HSE06 on r²SCAN geometries predicts that an O atom (bonded to 1 In and 2 Ga at 1.86 to 2.11 Å) in amorphous InGaZnO4 (cooled at 3 K/ps) (defect-free, quenched sample 3) (remark: such values missed their lab check; a learned potential made the glass) has a ¹⁷O QCC (C_Q) of 5.08 MHz.